DFT results

PBE+D3(BJ) predicts that PbSnO2 (P4mm) (+1% uniaxial strain along [001]) has a mean lateral strain ε_lat of -0.110 %. PET-MAD-S 1.6 (machine-learned potential) gives tetragonal GeO2 a softest optical mode frequency at q = 0 (negative if unstable) of 169.4 cm⁻¹. PBE+D3(BJ) predicts that Cu3PSb (Pmm2) (on the lattice of Cu3PAs) has a density of states within about 0.2 eV of the Fermi energy of 0.439 states/eV per atom. PBEsol gives HfTiSi4 (Amm2) (+2.4% uniaxial strain along [100], other dimensions held) a density of states within about 0.2 eV of the Fermi energy of 0.245 states/eV per atom, an energy relative to the unstrained structure of 7.652 meV atom⁻¹ and a uniaxial stress (tension positive) of 6.928 GPa.